Calculated properties

According to r2SCAN meta-GGA, CrRh6Ag (space group P4/mmm) has a lowest zone-centre optic mode frequency (negative when imaginary) of 112.1 cm⁻¹.
According to r2SCAN+D3(BJ), C6H2Cl2O4 (space group P21/c) (-1% biaxial strain in the (001) plane) has an effective mass of electrons of 2.92 m₀.